formula; case; theory; remark; ⁷¹Ga QCC (C_Q) [MHz]
a-InGaZnO₄ cooled at a rate of 3 × 10¹² K/s; "Ga atom (bonded to 4 O; to 5 O without the defect; 2.33 Å from the defect) at an O vacancy (charge +2; the missing O was bonded to 2 Ga and 2 Zn; nearest metals Ga at 2.1 Å, Zn at 2.2 Å, Zn at 2.3 Å, Ga at 2.3 Å and In at 3.4 Å)"; HSE06 on r2SCAN geometries; "such values missed their lab check; a learned potential made the glass"; 20.2